First-principles data

[PBEsol] Ga3Ti5 (C2/c, No. 15), neutral vacancy on the Ga sublattice (next to 2 Ga and 8 Ti), 32-atom cell, Ga-rich (remark: doubtful: it relaxed to a cell whose proportions differ from the given one's by over 8%): ΔE_f = 2.90 eV
[r2SCAN] Tl13Na3K8 (R-3m, No. 166), neutral Na antisite on the Tl site (next to 4 K, 2 Na and 6 Tl), 24-atom cell: DOS within ~0.4 eV of E_F = 0.389 states/eV per atom
[r2SCAN] Zr2Ti4C5 (C2/m, No. 12): DOS within ~0.4 eV of E_F = 0.466 states/eV per atom
[r2SCAN] CaYSeS (R3m), neutral Se vacancy, 28-atom cell: DOS within ~0.4 eV of E_F = 0.372 states/eV per atom
[HSE03] Ir3Nb2Mg (P4/mmm, No. 123), (110) surface plane, 4.1 Å film: work function Φ = 4.26 eV
[LDA] WC-type MoN (P-6m2), Zn substituting for Mo, 12.5% Zn: DOS within ~0.4 eV of E_F = 0.438 states/eV per atom
[HSE06] Al9NiMo2 (P1, No. 1), neutral N interstitial defect, 36-atom cell: DOS within ~0.4 eV of E_F = 0.251 states/eV per atom
[r2SCAN] Sc5Mg (P-6m2, No. 187), Mn-for-Sc substitution (site 1 of 3), 1 in 20: a-axis length = 3.269 angstrom, unit-cell parameter c = 15.80 angstrom, doped-site bond distance d_avg, averaged over the 12 nearest neighbours = 3.210 angstrom, relative change in volume per atom = -2.085 %